r²SCAN + dilute-defect thermodynamics predicts that NiSi [Pnma, orthorhombic] (0.2 at.% Ni-rich) (remark: this method missed its lab check on diffusion in compounds) has a Q_eff (Si vacancy, ∥ c, 300 °C), formation plus migration of 2.04 eV, an effective activation energy of Ni interstitial diffusion along the c axis at 300 °C (formation + migration) of 2.51 eV and an effective activation energy of Si interstitial diffusion along the c axis at 300 °C (formation + migration) of 4.93 eV.